Computed values

r²SCAN gives the (001) surface of Ta8CuAu3 (P4/mmm) a surface energy of 2.06 J/m2.

HSE06+D3 gives AlCrSb2 (Imm2, no. 44) a volume of 21.0 Å³/atom.

r²SCAN gives NiCaO3 (P6322, no. 182) a density of 4.00 g/cm³, an energy above competing phases of -19 meV/atom and a cohesive energy of 4.98 eV/atom.

PBE0 gives V4RbO10 (P-1, no. 2) a theoretical band gap of 2.73 eV.